Calculated properties

1. CoAc4Cl5 (space group C2/m), neutral vacancy on the Cl sublattice (6-fold site), 30-site supercell: PBEsol density of states within about 0.4 eV of the Fermi level 0.443 states/eV per atom
2. In2Co3O8 (space group C2/m): PBEsol (remark: without LO-TO splitting) highest zone-center phonon frequency 675 cm⁻¹
3. AgSeO3 (space group P21/m): vdW-DF2 density of states within about 0.2 eV of the Fermi level 0.686 states/eV per atom
4. NiC2N2S2 (space group C2/m): PBEsol+DMFT largest lasting moment of a d shell in the paramagnet 1.745 μB, largest instantaneous moment of a d shell 1.831 μB
5. MnLiF4 (110) (space group P2_1/c), 8.5 Å thick: HSE06 mean distance to the nearest neighbour 1.843 Å, distance between the film's outermost nuclei 8.771 Å, shortest distance between two atoms 1.750 Å
6. WMo2TaS8 (space group Imm2): LDA calculated band gap 0.0 eV
7. molybdenum monoarsenide (MoAs) (space group P-6m2), (11-20) facet, 8.3 Å thick: r2SCAN work function 4.6 eV
8. NbCs2SeCl5 (100) (space group I4mm), 7.3 Å thick: LDA electron affinity 4.6 eV
9. RuCa2Si2 (space group C2/m), Ga on the Si site (3-fold site), 1 in every 12 substituted: r2SCAN density of states within about 0.4 eV of the Fermi level 0.499 states/eV per atom
10. VCo (110) (space group Pm-3m), 10.1 Å thick: optB88-vdW (remark: doubtful: it includes the strain energy of another functional's geometry) surface energy 2.5 J/m²
11. PdHf2Si2 (space group Immm): LDA density of states within about 0.2 eV of the Fermi level 0.555 states/eV per atom
12. In4PdIrBa2 (010) (space group Amm2), 9.0 Å thick: HSE06 work function 3.2 eV
13. VTaB4 (11-20) (space group P6/mmm), 7.6 Å thick: HSE12s calculated band gap 0.0 eV
14. CsSnFBr2 (space group P21/m), (010) surface, 10.9 Å film: vdW-DF3-opt1 (remark: doubtful: it includes the strain energy of another functional's geometry) surface energy 0.3 J/m²
15. Ag4PdSr (space group P-6m2), neutral vacancy on the Sr sublattice, pure-element reservoirs, 36-atom supercell: PBEsol formation energy 3.4 eV
16. orthorhombic gadolinium aluminate: PBEsol largest spin moment on one atom 6.793 μB [measured: ordered moment 6.1 μB (for Gd, below 0.83 of the Néel temperature, neutron diffraction)]
17. Ni2SmSi2 (100) (space group I4/mmm), 4.0 Å thick: PBEsol net magnetic moment 1.2 μB per atom
18. Cs2KMoBrCl5 (space group I4mm): HSE06 density 3.268 g/cm³, mean distance to the nearest neighbour 2.796 Å, lattice constant a 7.723 Å, lattice constant c 11.21 Å, mean distance from Br to its nearest neighbour 2.605 Å, mean distance from Cl to its nearest neighbour 2.448 Å
19. GaAgSc2 (110) (space group P4/mmm), 4.7 Å thick: HSE06 work function 3.9 eV
20. PaCs2F7 (001) (space group C2/c), 13.9 Å thick: HISS (remark: doubtful: it includes the strain energy of another functional's geometry) surface energy 0.1 J/m²
21. Cu6Pt (10-11) (space group R-3m), 3.5 Å thick: r2SCAN surface energy 1.7 J/m²
22. hafnium monosulfide (HfS) (space group I4_1md), (100) facet, 11.8 Å thick: LDA ionization potential 4.2 eV
23. BaReF6 (space group R-3m), (11-20) surface, 3.7 Å film: r2SCAN net magnetic moment 0.4 μB per atom
24. chalcopyrite ZnGeP2 (space group I-42d), Nb substituting for Ge, 1 in 8: r2SCAN lattice constant a 5.452 Å, lattice constant c 10.84 Å, mean distance from the doped site to its 4 nearest neighbours 2.414 Å, change in volume per atom 1.138 %
25. Y3C (11-20) (space group R-3m), 3.5 Å thick: rMS-RPBEl density of states within about 0.2 eV of the Fermi level 0.879 states/eV per atom
26. Y8Ni4Al3Ga (space group I4/mmm): SevenNet-l3i5 (machine-learned potential) formation energy -0.4 eV per atom
27. Ca2HfPt7P3 (space group I-4m2), neutral Ca-on-Pt antisite (site 3 of 4), 26-atom cell: PBEsol density of states within about 0.4 eV of the Fermi level 0.360 states/eV per atom
28. Sr2IrZn (space group R3m): SG4 density of states within about 0.4 eV of the Fermi level 0.583 states/eV per atom
29. Zn4Ag3PdSr2 (space group P-4m2): PET-OMAD-S (machine-learned potential) formation energy -0.3 eV per atom
30. BaCs2I4 (001) (space group C2/m), 9.3 Å thick: HSE12 (remark: doubtful: it includes the strain energy of another functional's geometry) surface energy 0.1 J/m²
31. SnAuBa (11-20) (space group P6_3/mmc), 9.4 Å thick: MS-PBEl density of states within about 0.2 eV of the Fermi level 1.087 states/eV per atom
32. MnPd4 (space group I4/m), (110) surface, 4.3 Å film: N12 (remark: not the ground state) density of states within about 0.2 eV of the Fermi level 1.020 states/eV per atom, spin polarisation near the Fermi level 21.07 %, largest spin moment on one atom 3.926 μB